Simulation summary

At the HSE06 level, nitrogen substituting for oxygen together with added hydrogen near the amorphous Al2O3/amorphous InGaZn4O7 interface (2.2 Å into the amorphous InGaZn4O7 from interface 1) (remark: one site in one model; includes a wider rearrangement of the stack; the passivant doesn't stay bonded at the defect; its depth differs with its charge; not checked against measurements) shows a H binding energy relative to interstitial H 6.9 Å into a-InGaZn4O7, positive if bound, EF at midgap of a-InGaZn4O7 of -0.43 eV.